Calculated properties

When the recoil ejection of Br from the surface of initially bare amorphous HfO2, then modified (O replaced by 2 Br: 0.8 per nm²) (kick along the outward normal to the Br atom, which has 2 Br-Hf bonds to the surface and lies 0.40 Å below the highest atom, 1.19 nm² cell at 0 K, one trajectory after a recoil of 6.696 eV) is calculated with r2SCAN molecular dynamics (remark: the fragment may still share charge with the slab where its flight was stopped; a learned potential made the glass), the backward pull on the Br atom 14.34 fs into the trajectory is 1.79 eV/Å, the backward pull on the Br atom 26.45 fs into the trajectory is 1.89 eV/Å, the backward pull on the Br atom 42.26 fs into the trajectory is 1.64 eV/Å, the backward pull on the Br atom 59.65 fs into the trajectory is 1.36 eV/Å, the backward pull on the Br atom 77.65 fs into the trajectory is 1.09 eV/Å and the backward pull on the Br atom 95.65 fs into the trajectory is 0.88 eV/Å.